First-principles data

Crystal & Space group & Theory & Result \\
\hline
CrCoIr3 & P-1, triclinic & r2SCAN meta-GGA & nearest neighbours (Co–Co) 2.55 Å; nearest neighbours (Cr–Ir) 2.60 Å \\
C28H16Br4N4 & P-1, triclinic & r2SCAN+rVV10 & nearest neighbours (C–H) 1.08 Å; nearest neighbours (C–C) 1.26 Å; nearest neighbours (C–N) 1.34 Å; nearest neighbours (C–Br) 1.89 Å \\
Th6AsP2S3 & C2/m, monoclinic & r2SCAN meta-GGA & nearest neighbours (Th–S) 2.87 Å; nearest neighbours (Th–P) 2.89 Å; nearest neighbours (Th–As) 2.95 Å \\
CuAu6Al & Cmmm & r2SCAN meta-GGA & nearest neighbours (Cu–Au) 2.62 Å; nearest neighbours (Au–Al) 2.63 Å \\
FrPdPo & C2/m & r2SCAN+rVV10 & nearest neighbours (Pd–Po) 2.70 Å; nearest neighbours (Fr–Pd) 3.48 Å \\
Rb3Np2VS6 & C2/m, monoclinic & r2SCAN+rVV10 & nearest neighbours (V–S) 2.62 Å; nearest neighbours (Np–S) 2.76 Å; nearest neighbours (Rb–S) 3.26 Å \\
MoRu5Si4 & P4/mmm, tetragonal & r2SCAN meta-GGA & nearest neighbours (Ru–Si) 2.45 Å; nearest neighbours (Mo–Ru) 2.77 Å \\
Ta2Ni3 & P4/nmm & r2SCAN meta-GGA & nearest neighbours (Ta–Ni) 2.57 Å \\
Cu8SnS8 & P-4m2, tetragonal & r2SCAN meta-GGA & nearest neighbours (Cu–S) 2.26 Å; nearest neighbours (Sn–S) 2.43 Å \\
Gd2Fe12P7 & Pm, monoclinic & r2SCAN meta-GGA & nearest neighbours (Fe–P) 2.19 Å; nearest neighbours (Gd–P) 2.82 Å \\
Zr5NiAs3 & P6_3/mcm, hexagonal & r2SCAN meta-GGA & nearest neighbours (Zr–Ni) 2.59 Å; nearest neighbours (Zr–Zr) 2.79 Å; nearest neighbours (Zr–As) 2.80 Å \\
Sc16O15 & R-3m, rhombohedral & r2SCAN meta-GGA & nearest neighbours (Sc–O) 2.20 Å \\
Se2S & P2_1, monoclinic & r2SCAN+rVV10 & nearest neighbours (Se–S) 2.22 Å \\
AmS2Cl2 & C2/m, monoclinic & r2SCAN+rVV10 & nearest neighbours (S–S) 2.00 Å; nearest neighbours (Am–Cl) 2.72 Å \\
Rb2Ni2UTe4 & P-1, triclinic & r2SCAN+rVV10 & nearest neighbours (Ni–Ni) 2.51 Å; nearest neighbours (Ni–Te) 2.57 Å; nearest neighbours (U–Te) 3.06 Å; nearest neighbours (Rb–Te) 3.56 Å \\
Li2ThSb2 & P-3m1, trigonal & r2SCAN+rVV10 & nearest neighbours (Li–Sb) 2.82 Å; nearest neighbours (Th–Sb) 3.19 Å \\